a shorted capacitor of polar (Pca21) Hf0.5Zr0.5O2 (001) between Ti-ended TiN(111) electrodes, 8 cation planes thick, ordered alloy, rock-salt TiN strained to fit the film, abrupt single-domain model, polarization counted from cubic fluorite, polarized from bottom to top, with one added O atom in the bottom electrode, one per 79 Å², neutral cell, planes counted from the interface that the polarization points away from / r²SCAN+rVV10 (remark: not checked against measurements; an electrode reconstructed; the defect may be spread over several sites; the film became distorted at an interface) / Fermi-level density of states of cation layer 7: 0.059 per eV per cation / Fermi-level density of states of cation layer 8: 0.34 per eV per cation
CoSi2 (Fm-3m), carbon atoms inserted at random interstitial positions, concentration of 2.9 per 100 lattice sites, starting from the MLIP-selected site / PBEsol (remark: the interstitials may not be on their most stable site; not fully relaxed) / density of states at the Fermi level: 0.26 states/(eV atom)
diamond cubic Si, complex formed by substitutional Au and a Li interstitial, charge -1, spin 1/2, about C1 symmetry, nucleus: Si with 3 Si at 2.34 to 2.37 Å, 1 Au at 2.44 Å and 1 Li at 2.71 Å, with the most spin / r²SCAN on HSE06 geometries (remark: the isotropic part lacks core polarization) / ²⁹Si isotropic hyperfine coupling constant: -172 MHz / ²⁹Si anisotropic HFCC A_aniso (A∥ = A_iso + 2A_aniso): -28.6 MHz
GaSb (F-43m) at a substitutional Sn doping level of 5.5×10²⁰ cm⁻³ (Ga-site dopant fraction x = 3.12%), regular array of uncharged dopant atoms, r2SCAN+rVV10-optimized cell of the undoped host, spin-orbit effects omitted / TASK on r²SCAN geometries (remark: the same calculation in HSE06 missed its lab check) / increase in the optical gap ΔEg,opt (undoped host, rigid bands, equal electron density): 0.606 eV / optical effective mass of the undoped host in the rigid-band approximation at the same electron concentration: 0.176 m0 / unscreened plasmon energy of the undoped host at matched electron density in the rigid-band approximation (RBA): 2.08 eV
decomposition of surface-bound HCOOH to surface-bound COOH and H on Ir(211) with 12.8 coadsorbed F atoms per nm², in-plane cell area 1.09 nm² / harmonic transition-state theory on optB88-vdW//rev-vdW-DF2 (remark: the same calculation in rev-vdW-DF2 missed its lab check on clean surfaces' barriers; the layer rearranges into a higher form than its reference, and a lower one may exist) / log10 of the forward rate coefficient in s⁻¹ at 200 °C: -1.7 / log10 of the forward rate coefficient in s⁻¹ at 300 °C: 0.7 / log10 of the forward rate coefficient in s⁻¹ at 400 °C: 2.5 / lg(k_rev/s⁻¹) at 300 °C, site-normalised, unit coverages: 1.3
one tungsten atom on an unsupported 1H-phase TaS2 monolayer with one sulfur vacancy on the upper side / RPBE on rev-vdW-DF2 geometries (remark: not checked against measurements) / activation energy for penetration of the sheet from its lowest-energy site: 2.05 eV
bare Ru(0001), band of the skeletal bend at O bonded to Al, C and Ru (mixed with the rock of CH3 bonded to C; the higher in wavenumber of 2 such; one mode per cell) at the reacting site after the step AlMe2(OiPr) → AlMe(OiPr)* + Me*, 1.0 nm² cell / PBEsol (remark: not checked against measurements; the product may have lower forms) / absolute IR intensity A per cell (E-field perpendicular to the surface): 1.9 km/mol
hydroxylated (-111) face of monoclinic-phase ZrO2 bearing 4.5 bridging OH groups per square nanometer, W atom (bonded to 6 F, and to 2 O of the surface) of intact adsorbed WF6, adsorbate coverage of 0.75 per nm² / r²SCAN on r²SCAN+rVV10 geometries (remark: a bond of the surface opens) / ground-state Bader charge of W: 3.31 e
zinc-blende ZnTe, Li interstitial, using elemental reference phases for the atomic chemical potentials / rev-vdW-DF2 with HSE06 band edges (remark: a lower state may be missing; not checked against measurements) / defect formation energy E^f for a mid-gap Fermi level: -0.43 eV / stable charge state q at midgap EF: 1 e
4H-SiC (P63mc), complex formed by N incorporated on the C sublattice and Ti incorporated on the Si sublattice, 4H polytype, charge 0, spin 1/2, on the hexagonal site of C and the quasi-cubic site of Si, about Cs symmetry, nucleus: Si with 1 N at 1.83 Å and 3 C at 1.86 to 1.89 Å, 3.0 Å from the atom with the most spin / HSE06 (remark: the isotropic part lacks core polarization) / ²⁹Si isotropic hyperfine coupling constant: -23.4 MHz / ²⁹Si anisotropic HFCC A_aniso (A∥ = A_iso + 2A_aniso): -0.51 MHz
Si–N bond cleavage by HF together with H3O⁺ in the silicon nitride cluster model Si(NH2)3-NHSi(OH)3 in aqueous solution, with 3 extra water molecules treated explicitly, 1 mol L⁻¹ preassembled etchant, via an associative pathway / PBE0-D3(BJ)/SMD//B3LYP-D4 (remark: this method missed its lab check; probably overstates the barrier, as another protonated group would leave first; ωB97M-V's Si-N barriers are far below those from measured etch rates) / largest free energy barrier at 25 °C measured from the reactants or any preceding minimum: 51.9 kJ mol⁻¹ / log10 of the pseudo-first-order Eyring rate constant per bond in s⁻¹ at 25 °C and 1 mol/L preassociated etchant: 3.7
CH3CH2I(ads) → CH3CHI(ads) + H(ads) on acetylacetonate-covered Mo(110) (2.3 ligands/nm²), 1.75 nm² cell, acac: acetylacetonate / harmonic transition-state theory on RPBE//rev-vdW-DF2 (remark: the layer has a lower arrangement that the search missed; any barrier to entering the layer is left out) / log10 γ (reaction probability per gas-phase collision with the surface, no blocking by the layer, 300 °C): -18.8
bare InP(110) surface, Si atom (bonded to N and 3 C; one of 2 alike) of intact adsorbed SiMe3(NHSiMe3), adsorbate coverage of 0.68 per nm² / r²SCAN on r²SCAN+rVV10 geometries / ground-state Bader charge of Si: 2.84 e / atoms-in-molecules (AIM) charge on Si with the core vacancy present and its charge counted: 2.02 e / Bader electrons gained by the adsorbate upon core-hole creation (overestimates the charge transfer): 0.16
the reaction Rh(C2H4)2(acac)* → Rh(C2H4)2* + acac* on Rh(211) precovered with 7.9 O per nm², 1.78 nm² cell, acac: acetylacetonate / RPBE//rev-vdW-DF2 (remark: the barrier may be too high, as the path starts above the reactants' lowest state; the saddle has no imaginary mode on a rigid slab; the layer rearranges into a higher form than its reference, and a lower one may exist; any barrier to entering the layer is left out; DFT didn't follow the whole path) / saddle-point energy with respect to the gaseous reactant: 2.89 eV
unmodified aluminum (111), ordered monolayer of the thiol C11H22S (R-SH → RS* + ½ H2, R = undec-10-enyl), coverage 3.63 molecules nm⁻², 1 per surface cell / r²SCAN+rVV10 on rev-vdW-DF2 geometries (remark: not checked against measurements; a thicker slab binds a little more weakly) / energy of reaction per attached molecule starting from the unfunctionalised substrate and the gas (negative if downhill): -2.03 eV
aqueous reaction C6H5F3Si (SMILES F[Si](F)(F)c1ccccc1) + H2O → SiF3(OH) + C6H6 (SMILES c1ccccc1), pure water as a continuum only, non-dissociated solutes at 1 mol/L / r²SCAN-D4/SMD//B3LYP-D4 (remark: checked against only a few measurements) / Gibbs free energy of reaction at 25 °C: -103.0 kJ mol⁻¹
RuSi (Pm-3m), under uniaxial strain perpendicular to (110), in-plane lattice parameters fixed / r²SCAN / minimum eigenvalue of the acoustic tensor at 6% tensile strain: 50.5 GPa
α-cristobalite SiO2(101) surface with 4.9 single silanol groups/nm², reaction O-H* + SiCl4 + NMe3 → O-SiCl3* + NMe3·HCl (first ligand exchange), in-plane supercell area of 1.63 nm² / HSE06-D3(BJ)//r²SCAN+rVV10 with a ωB97M-V cluster correction (remark: r2SCAN+rVV10 missed its lab check on barriers; a lower path may exist) / Ea (from the adsorbed state): 0.76 eV / E(TS) − E(separated reactants): -0.64 eV / transition-state energy relative to the adsorbed products: 2.07 eV / effective barrier with desorption included (largest climb from any state to a later one along the reaction path): 1.53 eV
electron-attachment-induced CF3 loss from gas-phase Mn(CF3)(CO)4 giving Mn(CO)4⁻ / ωB97M-V//ωB97X-D3(BJ) (remark: not checked against measurements; far from the other functionals; the double hybrid and the other functionals disagree) / thermochemical threshold at 0 K: 1.04 eV
amorphous Al2O3 on bixbyite In2O3(001), W on In's site with added H (charge +3; spin moment 1 μB; at the interface; nearest its centre are O at 0.9 Å, H at 1.5 Å and W at 1.5 Å) in a stack / PBEsol on HSE06 geometries (remark: atoms' shifts narrowly missed their lab check; one small model of the interface; includes a wider rearrangement of the stack) / average initial-state O 1s BE shift due to the defect for 2 atoms 2.9 Å from its center: 1.35 eV / initial-state O 1s binding energy shift due to the defect, for a single atom 3.0 Å from the defect centre: 1.75 eV / initial-state In 3d binding energy shift due to the defect, for a single atom 3.0 Å from the defect centre: 0.85 eV / initial-state Al 2p binding energy shift due to the defect, for a single atom 3.1 Å from the defect centre: 1.06 eV / initial-state Al 2p binding energy shift due to the defect, for a single atom 3.6 Å from the defect centre: 0.89 eV / initial-state Al 2p binding energy shift due to the defect, for a single atom 3.7 Å from the defect centre: 0.94 eV
amorphous indium gallium oxide with an atomic In:Ga ratio of 1:1, Ga atom (bonded to 6 O; 4.00 Å from the defect) at an O vacancy (charge +2; the missing O was bonded to 1 In and 2 Ga; nearest metals In at 2.2 Å, Ga at 2.4 Å, Ga at 2.8 Å, In at 2.9 Å and In at 3.4 Å) / r²SCAN (remark: such values missed their lab check; a learned potential made the glass; includes a lasting rearrangement of the glass) / ⁷¹Ga QCC (C_Q): 17.3 MHz / ηQ: 0.63
WSi2 (I4/mmm), C trapped at a vacancy of W / PBEsol on rescaled r²SCAN geometries (remark: not checked against measurements) / log10 of the vacancy concentration per host atom required to trap 50% of the C at 100 °C: -22.8 / log10 of the vacancy concentration per host atom required to trap 50% of the C at 400 °C: -12.6 / log10 of the vacancy concentration per host atom required to trap 50% of the C at 800 °C: -7.8
gaseous Cr(acac), name: (acetylacetonato)chromium / G0W0@ωB97X-D3(BJ)//ωB97X-D3(BJ) (remark: not checked against measurements) / binding energy of occupied level 19, counted from the highest, with levels of like energy grouped: 19.1 eV / binding energy of occupied level 20, counted from the highest, with levels of like energy grouped: 22.3 eV / binding energy of occupied level 21, counted from the highest, with levels of like energy grouped: 23.7 eV / binding energy of occupied level 22, counted from the highest, with levels of like energy grouped: 24.4 eV / binding energy of occupied level 23, counted from the highest, with levels of like energy grouped: 31.1 eV
reaction of Si(OH)3-Si(OH)3 with H2O in water breaking the Si-Si bond (Si cluster model), in neat water with 3 additional explicit waters, associative route / LC-ωPBE-D3(BJ)/SMD//B3LYP-D4 (remark: this method missed its lab check) / ΔGRC relative to isolated reactants (T = 25 °C): 14.1 kJ mol⁻¹ / relative Gibbs energy of intermediate 1 (adduct, 25 °C, separated reactants = 0): 87.4 kJ mol⁻¹ / free energy of the Si–Si cleavage transition state TS2 at 25 °C relative to the reactants at infinite separation: 123.9 kJ mol⁻¹ / G(INT2) − G(separated reactants) at 25 °C (bond broken, new group on the center): 83.6 kJ mol⁻¹ / free energy of the third transition state (3 hydrogen transfers) relative to the isolated reactants at 25 °C: 105.0 kJ mol⁻¹ / product-complex free energy at 25 °C, referenced to the free reactants: -110.6 kJ mol⁻¹
gas-phase reaction MoH2Cp2 + SiCl(OSiH3)3 → MoHCp2Cl + SiH(OSiH3)3, second reactant: a molecular model of a chloride; surface modeled: silica / PW6B95-D3(BJ)//ωB97X-D3(BJ) (remark: not checked against measurements) / activation enthalpy at 298 K relative to the separated reactants on the singlet surface: 122.5 kJ mol⁻¹
the gas-phase abstraction CrO2Cl2 + SiCl3 → CrO2Cl + SiCl4 / ωB97X-D3(BJ) / bond length r(Cr–Cl) (reactant 1, reacting bond): 2.11 Å / Mayer bond order of the reacting Cr-Cl bond in the first reactant: 1.05 / Hirshfeld partial charge on the Cr atom of the first reactant: 0.70 e
NiSi2 (Fm-3m), interstitial Ti diffusion / PBEsol on r²SCAN geometries (remark: not checked against measurements; a lower path may be missing) / migration energy for three-dimensional diffusion: 4.85 eV / solution energy at the highest saddle point, relative to bulk Ti: 4.12 eV
the reaction PtO(MeCp)* → PtO* + (MeCp)* on Pt(111) / rev-vdW-DF2 (remark: this method missed its lab check; an adsorbate's ring lies on the surface, and has nearly left its metal; the barrier may be far too high, as the path may not begin at the reactant's lowest pose) / activation energy (Ea) relative to the adsorbed reactant state: 0.67 eV
monoclinic HfO2 (P21/c), Sr on Hf's site next to Ti on Hf's site, charge -1, spin 1/2, about C1 symmetry, nucleus: Hf with 7 O at 1.98 to 2.31 Å, 2.2 Å from the atom with the most spin / PBEsol on HSE06 geometries (remark: this charge is never the stable one) / Voronoi spin population of the atom: -0.010 electrons
defect complex V_O + 2 F near the heterointerface of an amorphous HfO2 film on amorphous SiO2, depth in a-HfO2 = 2.7 Å, relative to interface 1 / TASK (remark: one site in one model; shallow levels aren't counted; includes a wider rearrangement of the stack) / stable defect charge at EF − EV = 0, with EV that of a-HfO2: 2 e / stable charge state at the CBM of amorphous HfO2: 0.00 e
amorphous indium gallium oxide with an atomic In:Ga ratio of 1:2, O atom (neighbours Ga at 1.88 Å (which has 5 O), Ga at 2.01 Å (6 O), In at 2.17 Å (6 O), In at 2.34 Å (6 O); 2.69 Å from the defect) at an O vacancy (charge +2; the missing O was bonded to 1 In and 2 Ga; nearest metals Ga at 2.1 Å, In at 2.1 Å, Ga at 2.2 Å, Ga at 2.6 Å and Ga at 3.4 Å) / HSE06 ΔSCF on r²SCAN geometries (remark: not checked against measurements; a learned potential made the glass; without the cell's charged background, about 0.2 eV higher per unit of positive charge) / ΔBE(O 1s) relative to the O mean in the defect-free film: 0.27 eV
amorphous indium gallium oxide with an atomic In:Ga ratio of 1:5, O atom (bonded to 1 In and 2 Ga; 3.22 Å from the defect) at an O vacancy holding one H (charge +1; as H on metal; the missing O was bonded to 1 In and 2 Ga; nearest metals Ga at 1.6 Å, Ga at 2.0 Å, In at 2.5 Å, Ga at 3.3 Å and Ga at 3.6 Å) / HSE06 on r²SCAN geometries (remark: such values missed their lab check; a learned potential made the glass) / ¹⁷O quadrupolar coupling constant C_Q: 5.23 MHz